Calculated properties

Calculations on Ir-for-Nb substitution in amorphous NbN (site average) with RPBE on r2SCAN geometries (remark: not checked against measurements; a learned potential made the glass; some hops differ from the host atom's; some hops don't start from their lowest state; sites were chosen for an easy hop of the host's atom) yield a binding energy to a neighbouring Nb vacancy (positive if they attract) of -0.22 eV.